Calculated properties

When an O atom (neighbours Zn at 1.98 Å (which has 4 O), Ga at 2.13 Å (4 O), In at 2.17 Å (5 O), In at 2.25 Å (5 O); 2.69 Å from the defect) at an O vacancy (charge +1; the missing O was bonded to 2 Ga and 1 Zn; nearest metals Ga at 1.8 Å, Zn at 2.1 Å, Ga at 2.5 Å, In at 3.4 Å and In at 3.7 Å) in underdense amorphous InGaZnO₄ of density 5.24 g/cm³ is calculated with HSE06 on r²SCAN geometries (remark: a learned potential made the glass; this form is never the stable one in HSE06), the net s spin on the atom (in its PAW sphere) is 0.008 electrons and the net p spin on the atom (in its PAW sphere) is 0.052 electrons. When an O atom (neighbours Ga at 1.89 Å (which has 4 O), Ga at 1.95 Å (3 O), In at 2.16 Å (5 O), In at 2.28 Å (7 O); 3.01 Å from the defect) at an O vacancy holding one H (charge 0; as H on metal; the missing O was bonded to 2 Ga; nearest metals Ga at 1.6 Å, Ga at 1.9 Å, Ga at 2.6 Å, In at 3.2 Å and Ga at 3.5 Å) in amorphous In-Ga oxide (In:Ga = 1:2) is calculated with LAK on r²SCAN geometries (remark: a learned potential made the glass; it may ionize in a larger cell; this form is never the stable one in HSE06), the net s spin on the atom (in its PAW sphere) is 0.007 electrons and the net p spin on the atom (in its PAW sphere) is 0.033 electrons.